{"compound": "Ca2PdCu3Sb4", "space_group": "P-4m2", "method": "r²SCAN", "average net Bader charge per Ca atom [e]": 1.45, "average net Bader charge per Pd atom [e]": -0.66, "average net Bader charge per Cu atom [e]": -0.17, "average net Bader charge per Sb atom [e]": -0.43}
{"compound": "CuNdGe2", "space_group": "Cmcm, orthorhombic", "method": "r²SCAN", "average net Bader charge per Nd atom [e]": 1.53, "average net Bader charge per Cu atom [e]": -0.30, "average net Bader charge per Ge atom [e]": -0.61}
{"compound": "cubic magnesium stannide", "method": "r²SCAN", "average net Bader charge per Mg atom [e]": 1.52, "average net Bader charge per Sn atom [e]": -3.03}
{"compound": "Bi2In15Ba2", "space_group": "R-3m, rhombohedral", "method": "r²SCAN", "average net Bader charge per Ba atom [e]": 1.27, "average net Bader charge per In atom [e]": -0.12, "average net Bader charge per Bi atom [e]": -0.33}
{"compound": "AlPt2Ba2", "space_group": "C2/c, monoclinic", "method": "r²SCAN", "average net Bader charge per Ba atom [e]": 1.18, "average net Bader charge per Pt atom [e]": -1.77, "average net Bader charge per Al atom [e]": 1.19}
{"compound": "Rh4GdB4", "space_group": "P4_2/nmc, tetragonal", "method": "r²SCAN", "average net Bader charge per Gd atom [e]": 1.72, "average net Bader charge per Rh atom [e]": -0.31, "average net Bader charge per B atom [e]": -0.12}
{"compound": "SrCuS2", "space_group": "P4/nmm", "method": "r²SCAN", "average net Bader charge per Sr atom [e]": 1.57, "average net Bader charge per Cu atom [e]": 0.58, "average net Bader charge per S atom [e]": -1.07}
{"compound": "ZrAg2SeS2", "space_group": "C2/m, monoclinic", "method": "r²SCAN", "average net Bader charge per Ag atom [e]": 0.37, "average net Bader charge per Zr atom [e]": 2.09, "average net Bader charge per Se atom [e]": -0.95, "average net Bader charge per S atom [e]": -0.94}
{"compound": "C16H12BrNO3", "space_group": "P-1, triclinic", "method": "r²SCAN+rVV10", "average net Bader charge per C atom [e]": 0.20, "average net Bader charge per H atom [e]": 0.16, "average net Bader charge per O atom [e]": -1.20, "average net Bader charge per N atom [e]": -1.36, "average net Bader charge per Br atom [e]": -0.09}
{"compound": "MoTlCs2F6", "space_group": "Fm-3m, cubic", "method": "r²SCAN+U", "average net Bader charge per Cs atom [e]": 0.92, "average net Bader charge per Tl atom [e]": 0.89, "average net Bader charge per Mo atom [e]": 2.14, "average net Bader charge per F atom [e]": -0.81}
{"compound": "potassium calcium chloride (KCaCl3)", "space_group": "Cmcm, orthorhombic", "method": "r²SCAN+rVV10", "average net Bader charge per K atom [e]": 0.86, "average net Bader charge per Ca atom [e]": 1.60, "average net Bader charge per Cl atom [e]": -0.82}
{"compound": "TiLi2Cs2S4", "space_group": "P4_2/mcm, tetragonal", "method": "r²SCAN+rVV10", "average net Bader charge per Cs atom [e]": 0.81, "average net Bader charge per Li atom [e]": 0.88, "average net Bader charge per Ti atom [e]": 1.76, "average net Bader charge per S atom [e]": -1.29}
{"compound": "La3FeAl3Si2", "space_group": "P-62m", "method": "r²SCAN", "average net Bader charge per La atom [e]": 1.31, "average net Bader charge per Fe atom [e]": -1.19, "average net Bader charge per Al atom [e]": 0.28, "average net Bader charge per Si atom [e]": -1.79}
{"compound": "AmCuTlSe3", "space_group": "Cmcm, orthorhombic", "method": "r²SCAN+rVV10", "average net Bader charge per Tl atom [e]": 0.62, "average net Bader charge per Cu atom [e]": 0.37, "average net Bader charge per Am atom [e]": 1.60, "average net Bader charge per Se atom [e]": -0.87}
{"compound": "strontium fluorosilicate (SrSiF6)", "space_group": "R-3, rhombohedral", "method": "r²SCAN", "average net Bader charge per Sr atom [e]": 1.78, "average net Bader charge per Si atom [e]": 3.42, "average net Bader charge per F atom [e]": -0.87}
{"compound": "ZnAg3Sr4", "space_group": "Pmm2, orthorhombic", "method": "r²SCAN", "average net Bader charge per Sr atom [e]": 1.27, "average net Bader charge per Ag atom [e]": -1.32, "average net Bader charge per Zn atom [e]": -1.09}
{"compound": "NaMn(SCN)3·3H2O", "space_group": "P-3", "method": "r²SCAN+rVV10", "average net Bader charge per S atom [e]": 0.17}
{"compound": "PdCs2F4", "space_group": "P4/mmm, tetragonal", "method": "r²SCAN", "average net Bader charge per Cs atom [e]": 0.92, "average net Bader charge per Pd atom [e]": 1.03, "average net Bader charge per F atom [e]": -0.72}
{"compound": "nickel monosilicide (NiSi)", "space_group": "Pmmn, orthorhombic", "method": "r²SCAN", "average net Bader charge per Ni atom [e]": -0.43, "average net Bader charge per Si atom [e]": 0.43}
{"compound": "SnNi14Sb", "space_group": "P4/mmm, tetragonal", "method": "r²SCAN", "average net Bader charge per Ni atom [e]": -0.06, "average net Bader charge per Sn atom [e]": 0.54, "average net Bader charge per Sb atom [e]": 0.31}
{"compound": "Sn3PdLa3Ge2", "space_group": "P-62m, hexagonal", "method": "r²SCAN", "average net Bader charge per La atom [e]": 1.42, "average net Bader charge per Pd atom [e]": -0.86, "average net Bader charge per Sn atom [e]": -0.33, "average net Bader charge per Ge atom [e]": -1.20}
{"compound": "MgRuGe", "space_group": "Pnma", "method": "r²SCAN", "average net Bader charge per Mg atom [e]": 1.61, "average net Bader charge per Ru atom [e]": -1.05, "average net Bader charge per Ge atom [e]": -0.55}
{"compound": "Sr6YCr(BO3)6", "space_group": "R-3", "method": "r²SCAN+U", "average net Bader charge per Sr atom [e]": 1.66, "average net Bader charge per Y atom [e]": 2.29, "average net Bader charge per Cr atom [e]": 1.92, "average net Bader charge per B atom [e]": 2.39, "average net Bader charge per O atom [e]": -1.58}
{"compound": "zeta-dimanganese nitride", "space_group": "Pbcn, orthorhombic", "method": "r²SCAN", "average net Bader charge per Mn atom [e]": 0.81, "average net Bader charge per N atom [e]": -1.63}
{"compound": "C16H12N2O5Pb", "space_group": "C2/c, monoclinic", "method": "r²SCAN+rVV10", "average net Bader charge per N atom [e]": -1.32, "average net Bader charge per H atom [e]": 0.08, "average net Bader charge per Pb atom [e]": 1.45, "average net Bader charge per C atom [e]": 0.40, "average net Bader charge per O atom [e]": -1.25}
{"compound": "K3La2BiS6", "space_group": "C2/m", "method": "r²SCAN+rVV10", "average net Bader charge per K atom [e]": 0.81, "average net Bader charge per La atom [e]": 1.92, "average net Bader charge per Bi atom [e]": 1.38, "average net Bader charge per S atom [e]": -1.27}
{"compound": "Sc8GeTe4Se3", "space_group": "R-3m, rhombohedral", "method": "r²SCAN", "average net Bader charge per Sc atom [e]": 1.56, "average net Bader charge per Ge atom [e]": -2.13, "average net Bader charge per Te atom [e]": -1.36, "average net Bader charge per Se atom [e]": -1.63}
{"compound": "V2Mg2SrO8", "space_group": "I4_1cd, tetragonal", "method": "r²SCAN", "average net Bader charge per Sr atom [e]": 1.69, "average net Bader charge per Mg atom [e]": 1.77, "average net Bader charge per V atom [e]": 2.26, "average net Bader charge per O atom [e]": -1.22}
{"compound": "AgRhLa", "space_group": "Pmma, orthorhombic", "method": "r²SCAN", "average net Bader charge per La atom [e]": 1.48, "average net Bader charge per Rh atom [e]": -1.01, "average net Bader charge per Ag atom [e]": -0.48}
{"compound": "Zn4Ag4Sr3", "space_group": "Immm, orthorhombic", "method": "r²SCAN", "average net Bader charge per Sr atom [e]": 1.39, "average net Bader charge per Ag atom [e]": -0.84, "average net Bader charge per Zn atom [e]": -0.20}
{"compound": "NpSc2Na3S6", "space_group": "C2/m, monoclinic", "method": "r²SCAN", "average net Bader charge per Na atom [e]": 0.86, "average net Bader charge per Sc atom [e]": 1.88, "average net Bader charge per Np atom [e]": 1.89, "average net Bader charge per S atom [e]": -1.37}
{"compound": "VNb2B4", "space_group": "Immm, orthorhombic", "method": "r²SCAN", "average net Bader charge per Nb atom [e]": 1.06, "average net Bader charge per V atom [e]": 1.30, "average net Bader charge per B atom [e]": -0.85}